DFT results

| compound | space group | system | method | remark | result |
|---|---|---|---|---|---|
| adsorbate-free Pt(111) | - | Cl atom (bonded to Hf, and to Pt of the surface; one of 3 alike) of intact adsorbed HfCl4, coverage 0.94 per nm² | RPBE ΔSCF on r2SCAN+rVV10 geometries | not checked against measurements | Cl 2p3/2 binding energy shift relative to Cl bonded to Hf in gas-phase HfCl₄ (work function of the adsorbate-free surface added) -2.42 eV |
| AsGa | - | Rh_Ga center, net spin 0 μB at charge +2 and 1 μB at charge +1 | DFT (r2SCAN) | one charge would lose its carrier to a band; such values missed their lab check | structural relaxation energy of the q = +2 state from the atomic positions of the q = +1 state 0.12 eV; Huang–Rhys factor in charge state +2, starting from the geometry of charge state +1 8.6; effective vibrational energy ħΩ of the charge +2 state along the +2/+1 configuration coordinate 12 meV; structural relaxation energy of the q = +1 state from the atomic positions of the q = +2 state 0.13 eV; Huang–Rhys factor in charge state +1, starting from the geometry of charge state +2 9.0; effective vibrational energy ħΩ of the charge +1 state along the +2/+1 configuration coordinate 13 meV |
| reaction Al(CH3)2Cl* → Al(CH3)Cl* + CH3* on Al-terminated γ-TiAl(110) precovered with 3.7 CH3CH(CH3)O per nm² | - | 1.37 nm² cell | harmonic transition-state theory on optB88-vdW//rev-vdW-DF2 | the same calculation in rev-vdW-DF2 missed its lab check on clean surfaces' barriers; an adsorbed state may be short-lived; the layer rearranges into a higher form than its reference, and a lower one may exist; the search may have missed a lower arrangement of the layer; no saddle, as the path falls straight to the products; may be too fast, as any rise to the separated fragments isn't counted | base-10 logarithm of the forward reaction rate constant in s⁻¹ at 200 °C 6.5; base-10 logarithm of the forward reaction rate constant in s⁻¹ at 300 °C 7.1; base-10 logarithm of the forward reaction rate constant in s⁻¹ at 400 °C 7.5 |
| an Al vacancy near the interface of pseudomorphic Al0.25Ga0.75N on GaN(0001) | - | 6.1 Å into the Al0.25Ga0.75N from interface 2, the N face, (000-1), of GaN against Al0.25Ga0.75N, at a site bonded to 4 N | hybrid DFT (HSE06) | one site in one model; the defect moves or rebonds away from this site; this method missed its lab check | A_iso(14N) of the atom with the highest spin population, q = +2 66.0 MHz |
| amorphous 2:1:1 indium-gallium-zinc oxide | - | In atom (with a share of the trapped electrons; neighbours O at 2.12, 2.14, 2.16 and 2.45 Å; nearest metal Zn at 2.75 Å; 3.15 Å from the defect) at interstitial H (charge -1; as a hydroxyl; nearest metals Zn at 2.4 Å, Zn at 2.4 Å, Ga at 2.8 Å, In at 2.9 Å and Ga at 3.0 Å) | DFT (r2SCAN) | a learned potential made the glass; it may ionize in a larger cell; metals trap two of the electrons, and in HSE06 such forms are almost never as stable as charge +1 | defect-induced increase in the s-electron population of the atom's sphere 0.11 |
| the W vacancy on Si-terminated C11b WSi2(101) | - | ideal cut, lowest-energy termination | r2SCAN + transition-state theory with r2SCAN vibrations | this method missed its lab check on pure metals' adatoms; its lowest form is Si vacancy plus Si on W's site; a lower path may exist; a lower form of the defect may exist; may depend on the cell's size; may not be converged with the cell's size; uses lower magnetic states in which it wasn't relaxed; this ideal face wouldn't be stable in equilibrium | log10 of the in-plane defect diffusivity perpendicular to [010] in cm²/s at 300 °C -33.6; log10 surface mass diffusivity δD [cm³/s], stoichiometric crystal, across [010], 100 °C -73.8; log10 surface mass diffusivity δD [cm³/s], stoichiometric crystal, across [010], 300 °C -50.4; log10 surface mass diffusivity δD [cm³/s], stoichiometric crystal, across [010], 400 °C -43.9 |
| MoSi₂ | I4/mmm | vacancy-mediated migration of calcium, on Si's site, paired with a vacancy of Si, rich limits set by the pure elements or spontaneous vacancies, ignoring other compounds | DFT (r2SCAN) | this method missed its lab check; may not be converged with the cell's size; diffusion in real samples may be far faster | diffusion activation energy at the equilibrium vacancy concentration under Mo-rich conditions 1.95 eV; diffusion activation energy at the equilibrium vacancy concentration under Si-rich conditions 2.65 eV |
| reaction of HF with the titanium silicate model compound Ti(OSiH₃)₂(OH)-OSiH₃ to break the Ti–O bond under aqueous conditions | - | 3 further explicit waters, etchant at 1 mol/L, a path on which the metal first binds the new group | ωB97M-V/C-PCM//B3LYP-D4 | this method missed its lab check; the change with temperature is unreliable; the metal has fewer neighbors than in many solids, so may react far more easily than its film; the metal may hold too few waters; ωB97M-V's barriers on metals are below measured ones; forms with a further bridge, which can be much lower, were left out | per-bond log10 TST rate (rate in s⁻¹) for 1 M etchant at T = 80 °C 4.8 |
| (0001)-oriented wurtzite Al₀.₈₆B₀.₁₄N between short-circuited nitrogen-terminated TiN(111) electrodes | - | 8 cation planes thick, ordered alloy with zigzag chains of the rarer cation, rock-salt TiN strained to fit the film, single domain, at the interface that the polarization points toward | r2SCAN+rVV10 | not checked against measurements; an electrode reconstructed; an interface reacted | areal number density of film Al to electrode N contacts 10.8 per nm²; smallest interatomic separation between film-side Al and electrode-side N 1.91 Å; mean contact distance d(Al_film–N_electrode) 1.98 Å; areal number density of film Al to electrode Ti contacts 14.3 per nm²; smallest interatomic separation between film-side Al and electrode-side Ti 2.90 Å; mean contact distance d(Al_film–Ti_electrode) 3.08 Å |
| the reaction MoCp(CO)2(NO)* + O* → Mo(CO)2(NO)* + cyclo[CH(O)CHCHCHCH]* on Mo(111) | - | - | harmonic transition-state theory on optB88-vdW//rev-vdW-DF2 | the same calculation in rev-vdW-DF2 missed its lab check on barriers; the path's real top is probably higher; only an estimate, as no saddle converged | log10 of the reverse rate constant in s⁻¹ at 300 °C, per site at unit coverages 3.0 |
| zincblende AsB | - | Si_B-V_B, in its lowest form at each charge | DFT (r2SCAN) | the spin is unsure; not checked against measurements | (0/-) defect level above the top of the valence band 0.54 eV; pressure coefficient of the energy separation from the VBM up to the (0/-1) level -2 meV/GPa; linear pressure coefficient of E_CBM − ε(0/-1) -5 meV/GPa |
| self-supported h-BN sheet one atomic layer thick | - | one impact of a neutral 25 eV Ar atom, incident along the normal, aimed at a point 0.1 Å from the middle of the widest gap between the top atoms, on a line that passes 1.35 Å from N at the top and 1.38 Å from B at the top, slab at 0 K | r2SCAN molecular dynamics | one trajectory, not a mean | final kinetic energy of the remaining atoms after 172 fs 12.50 eV; ΔE_pot(t_end = 172 fs) 9.89 eV; cumulative energy removed by heat-bath damping at the end of the run (t = 172 fs) 1.24 eV |
| O vacancy with added 2 H near the interface of SiO2 on relaxed Si0.5Ge0.5(001) | - | 0.0 Å into the amorphous SiO2 from interface 1 | DFT (r2SCAN) | one site in one model; this method missed its lab check | silicon-hydrogen bond length, charge state 0 1.479 Å; ωe of the Si-H stretch, charge state 0 2223 cm-1; anharmonic ν(Si-H), q = 0 2152 cm-1; harmonic Si-D stretching-mode wavenumber in the 0 charge state 1599 cm-1; anharmonic Si-D stretching frequency, charge state 0 1563 cm-1 |
| Ni(tmeda)Cl2 adsorbed on Ni/Si-terminated NiSi(111) precovered with 3.9 I per nm² | - | 1.54 nm² cell, tmeda: tetramethylethylenediamine | optB88-vdW//rev-vdW-DF2 | the same calculation in rev-vdW-DF2 missed its lab check on clean surfaces | binding energy to the surface (negative if bound) -1.81 eV |
| AlN | - | Be_Al-Ti_Al, charge +1, spin 1/2, about Cs symmetry, nucleus: N with 4 Al at 1.89 to 1.90 Å, 2.89 Å from the atom with the most spin, mean of 2 alike | r2SCAN on HSE06 geometries | - | e²Qq/h (¹⁴N) 0.24 MHz; Voronoi spin population of the atom 0.048 electrons |
| bare (11̄02) surface of α-Al₂O₃ | - | ordered monolayer of the alcohol C4H10O (R-OH → RO* + H*, R = butyl, H* on a surface anion), 2.74 molecules per nm², 2 per cell | r2SCAN+rVV10 on rev-vdW-DF2 geometries | this kind of calculation missed its lab check; such changes were mostly too negative; protons moved, so the layer isn't quite the equation's product | surface-dipole contribution to the work function change on coating (vacuum-level step, no band bending) -1.31 eV |
| Al₃Nb | I4/mmm | Ga_Al center, the lowest of the inequivalent sites | PBEsol on r2SCAN geometries | not checked against measurements | dissolution energy of Ga with elemental bulk Ga and Al as reference states -0.01 eV |
| a single Mo adatom on bare C54-TiSi2(001) | - | - | r2SCAN+rVV10 | this method missed its lab check on barriers; the search for paths was incomplete; a lower route may have been missed; the adatom is metastable, as it's lower once it enters or rearranges the surface; it may sink or react before it hops; probably depends on the cell's size; the program warned about an electronic state; the thin slab distorts; the surface is metastable, as it has a lower form | minimum activation energy for surface diffusion by hopping 0.421 eV |
| otherwise hydrogen-covered silicon (001)-(2×1) surface | - | reaction GeH3CH3(g) → GeH2CH3* + H* (dissociative adsorption) at neighbouring atoms of two dimers in one row (bare Si and bare Si), 2.36 nm² cell | r2SCAN+rVV10 | this method missed its lab check on barriers | Ea from the adsorbed state 0.07 eV; ETS relative to separated reactants -0.28 eV; Ea,rev 2.35 eV |
| bare (110)-oriented RuAl surface | - | ordered monolayer of the alkyne C8H6 (R-C≡CH → RCC* + ½ H2, R = phenyl), 3.19 molecules per nm², 2 per cell | rev-vdW-DF2 | r2SCAN+rVV10's magnetism here may be an artefact | average number of molecule–surface bonds 3.5 per molecule; mean bonding distance between carbon in the molecule and ruthenium in the surface 2.04 Å; distance from the adsorbed molecule's C to the surface Al it is bonded to 2.29 Å |
| low quartz (O₂Si) | - | S_O-Liᵢ, net spin 0 μB at charge +1 and 1 μB at charge 0 | DFT (r2SCAN) | a lower electronic state was found; one charge is never the lowest (negative U); the pair isn't bound at some charges; such energies were too low in their lab check | vertical photoionization energy for electron emission from charge state 0 5.22 eV; vertical emission energy for radiative capture of a hole by the defect in charge state 0 1.39 eV |
| Cu | Fm3̄m | solute Sb on the (111) surface, unreconstructed, with the A step (close-packed, with a square microfacet), on the vicinal (557) surface with terraces 12.4 Å wide, one Sb per 7.6 Å of step, with Sb in place of a top-layer Cu atom in the terrace's middle | DFT (PBEsol) | - | z − z(unrelaxed terrace) 0.51 Å; d_min(Sb-Cu) 2.62 Å |
| TaBr₅* → TaBr₄* + Br* over Si-terminated TaSi₂(101̄2) in the presence of 3.9 N(CH₃)₂ per nm² | - | 1.53 nm² cell | harmonic transition-state theory on rev-vdW-DF2 | this method missed its lab check on clean surfaces' barriers; it may split as it lands; the surface itself rearranges; may be too fast, as any rise to the separated fragments isn't counted | base-10 logarithm of the forward reaction rate constant in s⁻¹ at 200 °C 6.0; base-10 logarithm of the forward reaction rate constant in s⁻¹ at 300 °C 7.2; base-10 logarithm of the forward reaction rate constant in s⁻¹ at 400 °C 8.0 |
| rutile O₂Sn | - | vanadium on the tin site, in its lowest form at each charge | hybrid DFT (HSE06) | the supercell may bias an open shell's anisotropy; not checked against measurements | E_f(strained) − E_f(unstrained) for q = -1 at EF = E_VBM, hydrostatic ΔV/V0 = -1.5% -52 meV; E_f(strained) − E_f(unstrained) for q = -1 at EF = E_VBM, hydrostatic ΔV/V0 = +1.5% 48 meV; change in defect formation energy at -2% biaxial strain in the (001) plane for charge state -1, with the Fermi level at the VBM -75 meV; change in defect formation energy at +2% biaxial strain in the (001) plane for charge state -1, with the Fermi level at the VBM 61 meV; change in defect formation energy at -1% strain under uniaxial stress along [100], charge state -1, Fermi level at the VBM -5 meV; change in defect formation energy at +1% strain under uniaxial stress along [100], charge state -1, Fermi level at the VBM 9 meV |